## monoclinic Ca$_2$LuTaO$_6$ [Pc, no. 7]
HSE06 hybrid DFT results
theoretical bandgap energy: 6.15 eV

## tetragonal Li$_2$Mg$_3$SnP$_4$ [I$\bar{4}$2m, no. 121]
r2SCAN meta-GGA results
cell volume per atom: 21.1 Å3/atom

## rhombohedral Mg$_4$Al$_{11}$O$_{20}$ [R$\bar{3}$m, no. 166]
HSE06 hybrid DFT results
theoretical smallest valence-to-conduction band separation at the same k-point: 2.65 eV

## Mg3Pd20Si6 [F-43m]
r2SCAN meta-GGA results
ρ: 8.86 g/cm³
decomposition energy (negative if stable): 84 meV per atom
cohesive energy: 4.55 eV/atom
total DOS at the Fermi energy: 0.43 per eV per atom

## Cs3Bi7O9Te3 [P63cm]
r2SCAN meta-GGA results
theoretical bandgap energy: 1.67 eV

## orthorhombic Fe$_2$AlB$_4$ [Immm, no. 71]
r2SCAN meta-GGA results
ρ: 5.30 g/cm³
decomposition energy (negative if stable): 112 meV per atom
cohesive energy: 5.48 eV/atom
total DOS at the Fermi energy: 0.18 per eV per atom

## MnFeNi4Rh2 [P4/mmm]
r2SCAN meta-GGA results
shear modulus: 91 GPa
Young modulus: 238 GPa

## Sr16Ti16O47S [Fmm2]
r2SCAN meta-GGA results
net spin moment: 0.00 μB/atom